Simulation summary

| Compound | Symmetry | System | Theory | Remark | Result |
|---|---|---|---|---|---|
| product complex of the gas-phase ligand exchange HfCl4 + Al(N(CH3)2)3 → Hf(N(CH3)2)Cl3 + Al(N(CH3)2)2Cl | - | singlet state | ωB97M-V//ωB97X-D3(BJ) | not checked against measurements | enthalpy at 298 K relative to the separated reactants -199.3 kJ/mol |
| HCOOH* dissociation to CHOH* + O* on F/Ir(111) with 11.6 F atoms/nm² | - | in-plane cell area 1.03 nm² | rev-vdW-DF2 | this method missed its lab check on clean surfaces' barriers; any barrier to entering the layer is left out | energy of the transition state relative to the gas-phase reactant 0.07 eV |
| Al interstitial in a-CaMgSi2O6 | - | charge state +2, EF at midgap, averaged over the lowest-energy site of each cell | PBEsol on r2SCAN geometries | not checked against measurements; a learned potential made the glass; charge or spin leaves the guest in some cells | solution energy (against bulk Al) -0.85 eV; solution energy (against a free Al atom) -4.66 eV |
| α-cristobalite SiO2(101) with 4.9 single silanols per nm² | - | N atom (in C4H13N2Si; bonded to 2 C and Si; accepting an H bond from O) of the adsorbed product of the step O-H* + SiH(NMe2)3 → O-SiH(NMe2)2* + HNMe2, coverage 0.61 per nm² | r2SCAN ΔSCF on r2SCAN+rVV10 geometries | its lab check passed, but had no case like this; the product may have lower forms | core-level N 1s binding energy (from the vacuum level of the adsorbate-free surface, calibrated to one measured line) 404.49 eV |
| Y,Ce-codoped polar orthorhombic (Pca2_1) HfO2 with Y on 6.25% and Ce on 3.12% of the cation sites and compensating vacancies on 1.56% of the O sites | - | stress-free, single Hf29Y2CeO63 special quasirandom structure, collective polarization reversal through the Pbcm intermediate with oxygen crossing the cation planes | PBEsol | the same calculation in r2SCAN+rVV10 missed its lab check; real films switch at far lower fields | intrinsic coercive field from the path's steepest slope (forward) 17.3 MV/cm; intrinsic coercive field from the path's steepest slope (backward) 19.2 MV/cm |
| ZnInGaO4 | R3m | P on O's site, on the 3a site with 3 Ga neighbours at a mean 1.91 Å | HSE06 | a lower state may be missing; a further charge may be stable; a charge may not be stable; not checked against measurements | lowest stable charge -1 e |
| gaseous CF3SF5⁺ | - | doublet, in loosely held pieces, cation of: trifluoromethylsulfur pentafluoride | ωB97X-D3(BJ) | - | shortest C-F distance 1.302 Å; S-C distance 3.681 Å; shortest S-F distance 1.502 Å |
| the gas-phase dissociative ionization e⁻ + Ir(acac)3 → Ir(acac)2⁺ + acac + 2 e⁻ | - | acac: acetylacetonato | B2GP-PLYP-D3(BJ)//ωB97X-D3(BJ) | not checked against measurements | thermochemical threshold energy at 0 K 10.42 eV |
| bare Mo(110) surface | - | reaction C2H3O* + H2O → C2H4O + OH* at a full inhibitor layer of acetic acid (bound by AcOH → C2H3O* + O* + ½ H2; 3.9 per nm²), A = 1.54 nm² per cell | RPBE//r2SCAN+rVV10 | r2SCAN+rVV10 missed its lab check on layers' densities and losses | activation barrier (from the adsorbed state) 1.35 eV; transition-state energy (relative to the separated reactants) 1.29 eV; reaction energy (from the separated reactants to the adsorbed products) 0.44 eV; reaction energy (from the separated reactants to the separated products) 0.26 eV; reaction energy (from the separated reactants to the separated products, with the surface annealed) -0.34 eV; desorption energy of the gaseous product -0.19 eV |
| titanium disilicide | #70 | nitrogen trapped by the titanium vacancy, nitrogen absorbed from gaseous N2 at a site bordered by 2 Si, counting the cost of creating the vacancy by moving one Ti to its elemental phase | PBEsol on rescaled r2SCAN geometries | not checked against measurements | solution energy (without zero-point energy) 4.04 eV; solution energy (with zero-point energy from r2SCAN) 4.06 eV |
| slab model of the antipolar orthorhombic Pbca ZrO2 (010) surface (free-standing, 6 cation layers) | - | +3% biaxially strained bare slab, indexed to a 10.1 × 5.3 × 5.1 Å cell | r2SCAN+rVV10 | not checked against measurements | energy of the equally strained crystal that it was cut from relative to the bulk monoclinic (P21/c) phase without strain 96.1 meV per cation |
| gaseous CH3OO | - | name: methylperoxyl radical | PBE0-D3(BJ)//ωB97X-D3(BJ) | this method's mean absolute error is over its lab check's limit | adiabatic electron affinity 0.87 eV |
| NH2N* → NH2* + N* on Ru(10-15) | - | - | r2SCAN+rVV10//rev-vdW-DF2 | not checked against measurements | reaction energy (each species adsorbed separately) -2.15 eV |
| FSG (SiOF) with 7 at.% F (modeled as Si36F8O68) | - | one Ar atom | r2SCAN on r2SCAN+rVV10 geometries | not checked against measurements; the glass is a bond-switching model | solution energy at the lowest site (from the free gas, negative if bound, median over 5 cells) -0.08 eV |
| bulk NiCl2 | R-3m | etch reaction NiCl2(s) + Hdmae(g) → NiCl(dmae)(g) + HCl(g) (dmae = 2-dimethylaminoethoxide) | HSE06-D3(BJ)//r2SCAN+rVV10 | only r2SCAN+rVV10 has a lab check's verdict | overall reaction energy per atom removed 2.32 eV |
| Si dangling bond (backed by two O and one Si) with added F near the interface of SiO2 on Si(110) | - | z = 1.4 Å into amorphous SiO2, with z = 0 at interface 1 | HSE06 | one site in one model; the site was built around H, so may be tight; a lower structure may be missing; not checked against measurements | binding energy (positive if bound) relative to interstitial F 7.8 Å into the Si (Fermi level at the VBM of Si) 2.82 eV; binding energy (positive if bound) relative to interstitial F 7.8 Å into the Si (Fermi level at mid-gap of Si) 3.95 eV; binding energy (positive if bound) relative to interstitial F 7.8 Å into the Si (Fermi level at the CBM of Si) 3.95 eV |
| Ge-terminated Si(001)-(2×1), clean apart from the reaction site, with Ge as the top atomic layer | - | reaction SiH2* → Si* + H2(g) (elimination from an adsorbed fragment; the group's H leaves with one of its own H atoms) bridging the two atoms of one dimer (Ge and Ge), A = 2.36 nm² per surface cell | r2SCAN+rVV10 | not checked against measurements; a higher saddle may lie on the way | activation barrier 1.74 eV; reverse barrier (from the adsorbed products) 0.28 eV |
| monoclinic hafnia | - | La dopant on a Hf site, charge +1, spin 1, about C1 symmetry, nucleus: O with 2 Hf at 2.04 to 2.22 Å, 1 O at 2.29 Å and 1 La at 2.34 Å, with the most spin, mean of 2 alike | HSE06 | a lower, rearranged state exists | principal ¹⁷O hyperfine value (smallest in size) 10.1 MHz; principal ¹⁷O hyperfine value (middle in size) 10.6 MHz; principal ¹⁷O hyperfine value (largest in size) -111 MHz; core-polarization part of the isotropic ¹⁷O hyperfine coupling 34.7 MHz |
| Rh (fcc) sigma-9 (114)[1-10] symmetric tilt boundary containing Si | - | solute at its minimum-energy site, area per solute 1.23 nm² | r²SCAN | - | shortest Si-Rh distance from the solute 2.49 Å; Bader charge of the Si solute 0.80 e; Voronoi volume of the Si solute 13.3 Å³ |
| gaseous Te2 | - | name: ditellurium | r2SCAN-D4//ωB97X-D3(BJ) | the singlet is spin-contaminated, so the true gap is probably about twice this | electronic energy of the singlet relative to the triplet 0.21 eV |
| the gas-phase reaction GaCl2(NEt2) → GaCl2(NHEt) + C2H4 | - | - | transition-state theory on CCSD(T)//PBE0-D3(BJ) | not checked against measurements | log10 of the high-pressure rate constant in s⁻¹ (200 °C) -20.1; log10 of the high-pressure rate constant in s⁻¹ (300 °C) -14.2; log10 of the high-pressure rate constant in s⁻¹ (400 °C) -10.0 |
| gaseous Sc(guan)3 | - | guan: N,N'-diisopropyl-2-dimethylamidoguanidinato | PBE0-D3(BJ) | - | Sc-N distance (centre to ligand) 2.214 Å; intrinsic atomic orbital charge on the central Sc 1.36 e; Bader charge on the central Sc 2.10 e |
| amorphous In-Zn-O with In:Zn = 1:3 | - | O atom (bonded to 1 In and 3 Zn; 2.70 Å from the defect) at an O vacancy (charge 0; the missing O was bonded to 2 In and 2 Zn; nearest metals Zn at 1.6 Å, In at 2.0 Å, Zn at 2.2 Å, In at 2.6 Å and Zn at 2.7 Å) | HSE06 on r2SCAN geometries | such values missed their lab check; a learned potential made the glass; it may ionize in a larger cell | quadrupole coupling C_Q of ¹⁷O 2.04 MHz |
| gas-phase reaction Mo(cyclo[CH2CHCHCHCHCHCH])(CO)2 + HOSiH2OSiH2OH → MoH(cyclo[CH2CHCHCHCHCHCH])(OSiH2OSiH2OH)(CO)2 | - | second reactant: a molecular model of a pair of neighbouring silanols; surface modeled: silica | transition-state theory with Eckart tunneling on ωB97M-V//ωB97X-D3(BJ) | not checked against measurements; a proton relay through the neighboring OH wasn't searched, and can be far lower; overstated, as the saddle lies below the reactants | log10 of the rate constant in cm³ molecule⁻¹ s⁻¹ (100 °C, high-pressure limit) -15.9; log10 of the rate constant in cm³ molecule⁻¹ s⁻¹ (200 °C, high-pressure limit) -16.1; log10 of the rate constant in cm³ molecule⁻¹ s⁻¹ (300 °C, high-pressure limit) -16.2; log10 of the rate constant in cm³ molecule⁻¹ s⁻¹ (400 °C, high-pressure limit) -16.2 |
| gas-phase dissociative ionization e⁻ + HfMeF2 → HfF2 + CH3⁺ + 2 e⁻ | - | - | PBE0-D3(BJ)//ωB97X-D3(BJ) | not checked against measurements; the spin-orbit correction may lower a closed shell slightly too much | thermochemical threshold energy at 0 K 13.15 eV |
| the aqueous oxidation of the Si-C bond of Si(OSiH3)3-CH3 (a cluster model of a low-k organosilicate) by H2O2 with F⁻ | - | 3 further explicit waters, etchant at 1 mol/L, its parts already together, multistep oxidation | ωB97M-V/C-PCM//B3LYP-D4 | this method missed its lab check | Gibbs energy of the reactant complex relative to the separated reactants (25 °C) 34.8 kJ/mol; Gibbs energy of the first transition state relative to the separated reactants (Si-O forms and H transfer, 25 °C) 74.9 kJ/mol; Gibbs energy of the intermediate relative to the separated reactants (adduct, 25 °C) 67.7 kJ/mol; Gibbs energy of the second transition state relative to the separated reactants (C-O forms, Si-C breaks, O-O breaks and H transfer, 25 °C) 161.0 kJ/mol; Gibbs energy of the product complex relative to the separated reactants (25 °C) -309.6 kJ/mol |
| tetragonal (P42/nmc) HfO2 with Al on 6.25% of the cation sites and compensating vacancies on 1.56% of the O sites, with the dopants filling adjacent cation planes in turn, normal to the polar phase's c axis | - | stress-free, Hf30Al2O63 cell | r²SCAN | not checked against measurements; the tetragonal cell is distorted, and is tetragonal only on average | shortest edge of the pseudocubic cell 5.053 Å; middle edge of the pseudocubic cell 5.076 Å; longest edge of the pseudocubic cell 5.172 Å |
| Mo(NH2)Cl5(ad) → Mo(NH)Cl5(ad) + H(ad) on β-Mo2N(001) (Mo/N-terminated) | - | - | optB88-vdW//rev-vdW-DF2 | this method puts whole depositions too far uphill | reaction energy (each species adsorbed separately) 0.21 eV |
| polar o-HfO2 with 9.38% of the cations replaced by Mg and 4.69% of the O sites left vacant as compensation | - | cell and ions relaxed to zero stress, single Hf29Mg3O61 SQS cell, single-domain state, 1 along the long axis, 3 along P measured from the fluorite phase | PBEsol | not checked against measurements; functionals disagree widely | piezoelectric constant e33 -0.90 C/m² |
| FE Hf0.5Zr0.5O2(001) (Pca2_1) between (001)-oriented rhodium plates with no voltage across them | - | 8 cation planes thick, ordered alloy, fcc Rh strained to fit the film, abrupt single-domain model, polarization counted from cubic fluorite, at the interface that the polarization points toward | r2SCAN+rVV10 | not checked against measurements; the electrode is strained by up to 6.2%; an electrode reconstructed | distance from the film's outermost cations to the electrode's first plane 2.38 Å; buckling of the electrode's first plane 0.09 Å; Bader charge of the nearer half of the electrode -1.99 e/nm²; mean Bader charge of the film's outermost O -1.20 e; greatest height of the film's O beyond its outermost cations 0.29 Å |
| one Br atom on free-standing monolayer h-BN with a divacancy | - | landing-site geometry | rev-vdW-DF2 on r2SCAN+rVV10 geometries | bonds of the sheet break open | net spin moment 1 μB |
| hydrogenated amorphous silicon carbonitride (SiCN:H) with 39% H (modelled as Si36N22C28H54) | - | reaction Si-CH3 + HCl → Si-Cl + CH4 of one molecule with one Si-CH3 bond, at one 1.87 Å bond picked as typical, with the attacked Si bonded to 4 C, and the leaving C to 3 H and 1 Si at angles of 111°, 111° and 112° to the bond, with the molecule beside it, before it reacts | r2SCAN+rVV10 | the glass is a bond-switching model | distance from the attacked Si to the leaving C 1.87 Å; distance from the attacked Si to the molecule's Cl 5.62 Å; distance from the molecule's Cl to the transferred H 1.37 Å; distance from the leaving C to the transferred H 5.55 Å |